First-principles data

Calculations on CsAgMnO3 (P21/m) with r²SCAN+U yield a density of 5.56 g/cm³ and an energy above competing phases of 28 meV/atom.
Calculations on intermetallic MnRhIr (No. 62) with r²SCAN yield a density of 14.07 g/cm³, an energy above competing phases of 29 meV/atom, a cohesive energy of 5.56 eV/atom and a states at Fermi level of 0.81 per eV per atom.
With r²SCAN, we obtain for the titanium nitride Ti4N5 (No. 87) (species: N2, start: crystal) a mass that the first step gives off as N2 of 5.4 %.
Calculations on U2WC3 (P63/mmc) with r²SCAN yield a density of 14.80 g/cm³, an energy above competing phases of 108 meV/atom, a cohesive energy of 7.19 eV/atom and a states at Fermi level of 0.41 per eV per atom.